Calculated properties

compound  space group  case  functional  remark  result
gaseous NiCl2(tmeda)⁺  -  quartet, cation of: dichloro(tetramethylethylenediamine)nickel  ωB97X-D3(BJ)  a ground state's spin is unsure  zero-point energy 6.348 eV
clean (110) surface of molybdenum  -  one impact of a neutral 25 eV Xe atom, incident perpendicular to a 0 K slab, targeted 0.1 Å from the uppermost Mo atom, undeflected path passing 0.10 Å from a top Mo atom and 1.47 Å from one 2.1 Å below the top, at the instant of peak force on the projectile  PBEsol on r2SCAN geometries  not checked against measurements; one trajectory, not a mean  potential energy (relative to the slab at rest and the projectile far away) 11.03 eV
RuCl2(CO)3* → RuCl(CO)3* + Cl* on Ru/Si-terminated CsCl-type RuSi(110) with 4.1 I/nm² preadsorbed  -  0.97 nm² of surface per periodic cell  rev-vdW-DF2  this method missed its lab check on clean surfaces' barriers  activation barrier from the adsorbed reactant 0.84 eV
β-Ga2O3  C2/m  Si on Ga's site next to Zn on Ga's site, charge +1, spin 1/2, on the Ga site with 4 O at a mean 1.84 Å and the Ga site with 4 O at a mean 1.84 Å, about C1 symmetry, nucleus: Zn with 4 O at 1.88 to 2.02 Å, part of the defect, 2.02 Å from the atom with the most spin  r2SCAN on HSE06 geometries  the isotropic part lacks core polarization  isotropic ⁶⁷Zn hyperfine coupling a -13.4 MHz; axial ⁶⁷Zn hyperfine coupling b (A∥ = a + 2b) -1.90 MHz
h-BN  P63/mmc  B on N's site next to Mg on B's site, at the measured lattice, charge +2, spin 1/2, about Cs symmetry, nucleus: N with 4 B at 1.53 to 1.62 Å, 1.62 Å from the atom with the most spin  hybrid DFT (HSE06)  -  principal ¹⁴N hyperfine value (smallest in size) 8.22 MHz; principal ¹⁴N hyperfine value (middle in size) 8.25 MHz; principal ¹⁴N hyperfine value (largest in size) 13.2 MHz; core-polarization part of the isotropic ¹⁴N hyperfine coupling -0.76 MHz
pristine (-111) facet of m-HfO2  -  Br atom (in Br3Si; bonded to Si) of reacted SiBr4 (split into Br3Si (on Hf and O) and Br (on Hf)), coverage 0.76 × 10¹⁴ cm⁻²  r2SCAN+rVV10  other products may be lower  bond length Br-Si 2.18 Å; height above the adsorbate-free surface's top heavy atom 2.9 Å
aqueous cleavage of the Si-Si bond of Si(OH)-Si at a corner of a ten-atom cage cut from silicon and capped with H, as on a (111) face (a cluster model of silicon) by water (helped by NH3)  -  reactants plus 3 explicit H2O, etchant conc. 1 M, direct non-adduct route  r2SCAN-D4/SMD//B3LYP-D4  this method missed its lab check  Gibbs energy barrier at 25 °C (largest rise from the reactants or any minimum reached first) 50.3 kJ/mol; log10 of the Eyring rate per bond in s⁻¹ (25 °C, 1 mol/L of etchant) 4.0
aqueous reaction of HF with Si(NH2)3–NH2 (a molecular model of silicon nitride) to cleave the Si–N linkage  -  microsolvated by 4 extra waters, 1 mol/L etchant, associative route  ωB97M-V/SMD//B3LYP-D4  this method missed its lab check; the change with temperature is unreliable; ωB97M-V's Si-N barriers are far below those from measured etch rates  Gibbs energy barrier at 80 °C (largest rise from the reactants or any minimum reached first) 22.3 kJ/mol; log10 of the Eyring rate per bond in s⁻¹ (80 °C, 1 mol/L of etchant) 9.6
H loss from N(CH3)2* to give CH3NCH2* and H* on the Si-terminated (110) facet of Mo3Si already carrying 14.8 N adatoms per nm²  -  1.35 nm² of surface per periodic cell  optB88-vdW//rev-vdW-DF2  the same calculation in rev-vdW-DF2 missed its lab check on clean surfaces' barriers; the layer has a lower arrangement that the search missed; the surface itself rearranges; counts from the reactant's rearranged layer; may include a further rebuilding of the surface  energy of the transition state less that on the clean surface, both relative to the gas -1.12 eV
rhodium metal  #225  (111) cleavage with Cd replacing Rh atoms at the fracture plane, Cd coverage 4.0 atoms nm⁻² or 1 per 4 primitive 1×1 cells, no net cell charge, cleavage through a 2.19 Å interlayer gap  DFT (r2SCAN)  r2SCAN probably overstates the clean faces' magnetism  rigid separation energy (rigidly separated, far apart) 4.080 J/m²
V_As defect in the vicinity of the interface between Al2O3 and the Ga-terminated (001) surface of GaAs  -  IF 1, upper cation-terminated (001) GaAs face against Al2O3, depth 7.6 Å in GaAs, NN: 4 Ga  hybrid DFT (HSE06)  one site in one model; a metastable level; this method missed its lab check  vertical level above valence band of GaAs (charge +3 to +2) 0.43 eV; relaxation energy after the vertical transition (charge +3 to +2) 0.40 eV; vertical level above valence band of GaAs (charge +2 to +3) -0.51 eV; relaxation energy after the vertical transition (charge +2 to +3) 0.54 eV; mass-weighted displacement ΔQ between the charge states (+3/+2) 5.4 amu^½ Å
HZO  #7  substitutional rhodium impurity at the hafnium site, N↑ − N↓ equivalent to 0 μB at q = -3 and 1 μB at q = -4, higher-lying local minimum at q = -3  DFT (r2SCAN)  it has rearranged away from the named sites; one charge is never the lowest (negative U); the host also self-traps holes; such barriers missed their lab check, and real ones can be far lower  classical capture barrier from the configuration-coordinate curves (hole capture at charge -4) 2.45 eV
reaction Ti(N(CH3)2)3Cp(g) + SiH3CH3(g) → TiSi(s) + 3 CH3NCH2(g) + 5/2 C2H4(g) + CH4(g)  -  -  r2SCAN+rVV10//rev-vdW-DF2  this method missed its lab check, putting depositions too far uphill  electronic reaction energy 4.26 eV; reaction free energy with each gas at 1 bar (200 °C) 0.74 eV; reaction free energy with each gas at 1 bar (300 °C) 0.05 eV; reaction free energy with each gas at 1 bar (400 °C) -0.64 eV
zinc-blende SiGe  F-43m  Mn on Si's site, an ordered alloy, charge 0, spin 3/2, about C3v symmetry, nucleus: Ge with 3 Si at 2.38 Å and 1 Mn at 2.45 Å, 2.45 Å from the atom with the most spin  r2SCAN on HSE06 geometries  may be spin-contaminated; sensitive to the k-mesh; rough, as it's sensitive to the k-mesh; the isotropic part lacks core polarization  isotropic ⁷³Ge hyperfine coupling a 4.28 MHz; axial ⁷³Ge hyperfine coupling b (A∥ = a + 2b) -0.27 MHz
Al3Zr  I4/mmm  free-standing 0.44 nm thick (101) film, D023 structure, 9 atomic layers, both faces Al-terminated and cut 0.49 Å above the next Al layer, 300 K, current along [010]  PBEsol on rescaled r2SCAN geometries  not checked against measurements; the relaxation wasn't fully converged; functionals differ widely on its moments  ballistic conductance per width (Fermi level shifted by -0.2 eV) 3.49 G₀/nm; ballistic conductance per width (Fermi level shifted by -0.1 eV) 3.07 G₀/nm; ballistic conductance per width (Fermi level shifted by +0.1 eV) 3.76 G₀/nm; ballistic conductance per width (Fermi level shifted by +0.2 eV) 4.45 G₀/nm
wet-etch step in which aqueous F⁻ breaks the Si-Ge bond of the SiGe cluster model SiH2(GeH3)-GeH3  -  microsolvated by 2 extra waters, 1 mol/L etchant, associative route  ωB97M-V/C-PCM//B3LYP-D4  this method missed its lab check  Gibbs energy of the product complex relative to the separated reactants (25 °C) -34.6 kJ/mol